Computed values

Mg3CdSe4 in P-43m, (331) surface by r²SCAN+rVV10 → surface energy 0.7 J/m2
TaSeS$_2$ in P2$_1$/m by r²SCAN+D4 → volume 19 Å³/atom
SrTaCN in P4/nmm by r²SCAN+rVV10 → formation energy -1.0 eV/atom
Pd2CuGa in I4/mmm by r2SCAN → volume 14 Å³/atom
Hf$_2$In in P6$_3$/mmc by r2SCAN → formation energy -0.2 eV/atom
CrMoO$_4$ in P-42$_1$m by r²SCAN+U → magnetic moment 0.7 μB/atom
CsCaYTe3 in P21/m by r²SCAN+rVV10 → volume 37 Å³/atom
NaLi$_2$BO$_3$ in P2$_1$/m by r2SCAN → density 2.37 g/cm³, cohesive energy 5.01 eV/atom [observed: NaLi2BO3 (P21/c): density 2.32 g/cm³ (single crystal, calculated from the measured cell, X-ray diffraction)]
LiYZr$_{15}$O$_{30}$ in P1 by r2SCAN → density 5.62 g/cm³, energy above competing phases 76 meV/atom, cohesive energy 7.31 eV/atom
NaCoGa$_6$ in P4/mmm by r2SCAN → formation energy -0.1 eV/atom
Tl$_4$Al$_2$SiTe$_2$S$_5$ in P-1 by r²SCAN+rVV10 → magnetic moment 0.0 μB/atom
BaSrZrNbO$_6$ in F-43m by r2SCAN → theoretical band gap 0.0 eV